DFT results

[r2SCAN+rVV10] rhombohedral CdGa4Bi4S (cadmium gallium bismuth sulfide) [R3m]: total magnetic moment per atom = 0.00 μ_B/atom
[DFT-LDA] NdFeGe2 [P21/m], (100) surface, no spin: surface energy γ = 1.29 J m-2
[r2SCAN meta-GGA] tetragonal YMn2Si2 (yttrium manganese silicide) [I4/mmm]: total magnetic moment per atom = 0.00 μ_B/atom
[r2SCAN meta-GGA] orthorhombic Ba2CuGeSi2 [Fmmm]: bulk modulus = 56 GPa
[r2SCAN meta-GGA] Ti2Co3Pt3 [Pmmm]: modulus of rigidity (G) = 119 GPa, elastic modulus = 301 GPa
[DD-RSH-CAM with spin-orbit coupling] tetragonal ordered Mg0.75Zn0.25Te [I-42m]: theoretical bandgap = 3.34 eV
[r2SCAN+rVV10] monoclinic Cu2ZnSiSeS3 [Cm]: theoretical density = 4.46 g/cm^3, formation energy ΔEcp relative to the most competing phases = 9 meV per atom, E_coh per atom = 3.96 eV per atom
[r2SCAN meta-GGA] CaPd3Si2 [C2/m]: bulk modulus = 127 GPa
[perturbation theory (r2SCAN)] ZnAlAsSe [R3m]: AMSET input high-frequency relative permittivity = 7.3
[HSE06 hybrid DFT] Cd6PdO8 [Fm-3m], temperature: 300: BTE-calculated κ_latt in the direction of easiest heat flow at 300 K (DFT-HSE06) = 4.69 W/mK, κL,avg (300 K, isotopically pure, BTE, HSE06) = 4.74 W/mK, relative contribution of four-phonon processes to the scattering of heat-carrying modes at 300 K, from the Boltzmann transport equation with HSE06 = 10.0 %, phonon mean-free-path at a normalised accumulated thermal conductivity of 0.5 at 300 K (Peierls–Boltzmann equation, HSE06) = 53.5 nm, a-axis lattice thermal conductivity at 300 K (BTE, HSE06) = 4.69 W/mK, b-axis lattice thermal conductivity at 300 K (HSE06, phonon BTE) = 4.69 W/mK
[r2SCAN+U] NiMnSc2O6 [P21/c]: bulk modulus = 201 GPa
[DFT (PBEsol)] monoclinic BaRhBi intermetallic [C2/m]: ΔHf = -0.59 eV per atom